formula	space group	system	theory	remark	result
cubic AlAg2Y (1 1 0) surface	Fm-3m, #225	11.9 Å thick film	DFT-HSE06	doubtful: it includes the strain energy of another functional's geometry	surface energy γ 1.16 J m⁻²
AlBN2	P-4m2	neutral B vacancy, 32-atom cell	PBEsol+SOC	doubtful	highest atom-resolved orbital moment mL in absolute value 0.000 μB
Bi2Te3-type In2Te3	-	silicon incorporated on the tellurium sublattice (6-fold site), site fraction 1/21	rev-vdW-DF2	-	mean density of states in a window of roughly ±0.4 eV centred on EF 0.508 states/eV per atom
tetragonal WZrO4	I41/amd, #141	neutral zirconium interstitial, 24-atom supercell, elemental reference states	DFT-HSE06	doubtful: it includes the strain energy of another functional's geometry	formation energy E_f -0.33 eV
tetragonal ZnMgSr (1 0 1) surface	P4/nmm, #129	7.9 Å thick film	DFT (LDA)	doubtful: it includes the strain energy of another functional's geometry	surface energy γ 0.76 J m⁻²
hexagonal Bi2Ti6P (10-10) surface	P-62m, #189	18.8 Å thick film	DFT-PBEsol	-	E_vac − EF 4.00 eV
monoclinic Al5Ga3P5As3	Cm, #8	silicon incorporated on the aluminum sublattice (site 2 of 5), dopant: Si, 10%	DFT-PBEsol	doubtful	total magnetic moment per cell 0.246 μB; largest local spin magnetic moment μ_spin 0.027 μB
TiNb2WC2	Pm	-	BEEF-vdW	-	mean density of states in a window of roughly ±0.4 eV centred on EF 0.529 states/eV per atom
Sr4Nb3O10	I4/mmm	Ba substituting for Sr (9-fold site), 1 in 8	PET-OMAD-S (machine-learned potential)	-	substitution energy 0.30 eV
TiCoNiZn	F-43m	Pt substituting for Co, 1 in 8	DFT-PBEsol	-	cell length a 5.790 angstrom; average of the 8 shortest interatomic distances from the doping site 2.578 angstrom; lattice volume change on a per-atom basis 1.744 %
Mo2RhCo	Pmmm	-	DFT-HSE06	-	calculated E_gap 0.00 eV
Sc4IrCo2	R-3m	Al substituting for Co, 1 in 8	DFT-PBEsol	-	mean density of states in a window of roughly ±0.4 eV centred on EF 0.604 states/eV per atom
orthorhombic Al3TaLaSr3O12	Amm2, #38	gallium incorporated on the aluminum sublattice (site 2 of 2), site fraction 1/6	HISS	-	mean density of states in a window of roughly ±0.4 eV centred on EF 0.286 states/eV per atom
trigonal TiZrHf2S8	P3m1, #156	neutral vacancy on the sulfur sublattice (site 6 of 8), simulation box of 36 atoms	DD-RSH-CAM	doubtful	calculated largest energy gap near the Fermi level 0.994 eV
tetragonal Mo3Ta3C4	P4mm, #99	neutral vacancy on the tantalum sublattice (site 1 of 3), 40-atom supercell, elemental reference states	DFT-PBEsol	-	formation energy E_f 5.03 eV
Ni2Pt7	-	(11-20) film, thickness ≈ 7 Å, indexed as {211} in the underlying cubic cell, Pd substituted for the outermost Pt	DFT (LDA)	-	magnetic moment per atom 0.34 Bohr magnetons per atom
orthorhombic PdTa2 (1 0 0) surface	Fmmm, #69	12.7 Å thick film	DFT-HSE06	-	E_vac − EF 3.88 eV
orthorhombic Zn2RhIr2Y3Mg	Amm2, #38	neutral vacancy on the magnesium sublattice, 36-atom supercell, elemental reference states	DFT-HSE06	doubtful: it includes the strain energy of another functional's geometry	formation energy E_f 1.64 eV
monoclinic Nb9Te16Se2	Cm, #8	middle dopant pair	DFT-r2SCAN	-	mean density of states in a window of roughly ±0.4 eV centred on EF 0.443 states/eV per atom; pair interaction energy E_int (negative values indicate attraction) 0.229 eV
monoclinic AgAu5Pd6	P2/m, #10	-	PET-MAD-S 1.6 (machine-learned potential)	-	lowest q = 0 optical phonon frequency ν_opt (minus sign if imaginary) 60.91 1/cm
orthorhombic PtMgP	Pmc21, #26	oxygen incorporated on the phosphorus sublattice (site 1 of 2), site fraction 1/8	DFT-PBEsol	-	mean density of states in a window of roughly ±0.4 eV centred on EF 0.284 states/eV per atom
ZnGa2S2TeSe	P1	-	DFT-r2SCAN	-	cell volume per atom 24.2 Å³ per atom
Pb4CdS5	Immm	neutral Pb-on-S antisite (site 1 of 3), 30-atom cell	DFT-r2SCAN	-	average outward breathing displacement of the defect's nearest neighbours 0.106 angstrom; largest host-atom relaxation distance 0.141 angstrom
rhombohedral Ga4Zr8BC3	R-3m, #166	-	HISS	-	calculated E_gap 0.00 eV